First-principles data

| compound | space group | method | cell volume per atom [Å³ per atom] |
|---|---|---|---|
| NiCu2Sn2Sb2 | Cm | PBEsol | 20 |
| monoclinic hafnium tantalum tungsten carbide (HfTa$_{2}$WC$_{4}$) | P2/m | MACE-MPA-0 (machine-learned potential) | 11 |
| orthorhombic AlIn$_{2}$N$_{2}$P | Imm2 | PET-OMAD-S (machine-learned potential) | 14 |
| orthorhombic intermetallic TiNbMoCo | Imm2 | PBEsol | 15 |